Computed values

formula; case; theory; remark; result
a-HfO₂ (6.7 OH/nm²); "reaction O-H* + HfCp(OMe)3 → O-Hf(OMe)3* + CpH (HfCp(OMe)3 = (cyclopentadienyl)trimethoxohafnium) at a full inhibitor layer of acetic acid (bound by AcOH + OH* → C2H3O2* + H2O; 6.7 per nm²), less one molecule per cell,, 1.19 nm² cell"; ωB97M-V//r2SCAN+rVV10; "not checked against measurements; a surface atom is drawn up, over an unknown barrier; an unconfirmed saddle; one patch of a glass that a learned potential made"; "transition-state energy relative to the separated reactants 0.71 eV; activation barrier from the adsorbed state 1.78 eV; TS energy on the inhibited surface relative to that on the uninhibited surface, each at its best site 2.22 eV"
clean Cu(111); "reaction HfCl4 → HfCl3* + Cl* at a full inhibitor layer of 1,3-diisopropylimidazol-2-ylidene (bound by IiPr → IiPr*; 1.3 per nm²), 1.48 nm² cell"; r2SCAN+rVV10; "not checked against measurements; the top may be a constrained point on the way into the layer"; "transition-state energy relative to the separated reactants -0.29 eV; TS energy on the inhibited surface relative to that on the uninhibited surface, each at its best site 0.82 eV"
clean W(110); "reaction Hf(NMe2)4 → Hf(NMe2)3* + NMe2* (Hf(NMe2)4 = tetrakis(dimethylamido)hafnium) at a full inhibitor layer of diethyl disulfide (bound by Et2S2 → 2 C2H5S*; 2.7 per nm²), less one molecule per cell,, 1.48 nm² cell"; r2SCAN+rVV10; "not checked against measurements; an unconfirmed saddle; the inhibitors move aside, over an unknown barrier; the reference layer relaxed to a lower form"; "transition-state energy relative to the separated reactants -0.41 eV; activation barrier from the adsorbed state 0.51 eV; TS energy on the inhibited surface relative to that on the uninhibited surface, each at its best site 3.18 eV"
clean Ru(0001); "reaction [C12H28NSi]* + HfCl4 → Cl* + [C12H28NSi]HfCl3* at a full inhibitor layer of (dimethylamino)dimethyl(octyl)silane (bound by SiMe2(nOct)(NMe2) → SiC12H28N* + ½ H2; 1.9 per nm²), less one molecule per cell,, 1.57 nm² cell"; optB88-vdW//r2SCAN+rVV10; "not checked against measurements; from a constrained structure, not a true saddle; the reference layer relaxed to a lower form"; "transition-state energy relative to the separated reactants 0.55 eV; activation barrier from the adsorbed state 1.16 eV"
bare (100) face of TiN; "reaction C4H10O3P* + H2O → BuPO3H2 + OH* at a full inhibitor layer of butylphosphonic acid (bound by BuPO3H2 → PC4H10O3* + ½ H2; 5.6 per nm²), 1.78 nm² cell"; r2SCAN+rVV10; "this method missed its lab check on layers' densities and losses; a higher saddle may lie on the way"; transition-state energy relative to the separated reactants 1.50 eV
amorphous SiO2 with 4.1 OH per nm²; "reaction O-H* + Si(NCO)4 → O-Si(NCO)3* + HNCO at a full inhibitor layer of (dimethylamino)trimethylsilane (bound by SiMe3(NMe2) + H* → SiC3H9* + C2H7N; 2.8 per nm²), less one molecule per cell,, 1.45 nm² cell"; optB88-vdW//r2SCAN+rVV10; "not checked against measurements; one patch of a glass that a learned potential made; the slab has a lower form"; "transition-state energy relative to the separated reactants 0.55 eV; activation barrier from the adsorbed state 1.65 eV; TS energy on the inhibited surface relative to that on the uninhibited surface, each at its best site 0.37 eV; reaction energy from the separated reactants to the adsorbed products -1.04 eV; overall reaction energy, separated reactants to separated products -0.53 eV"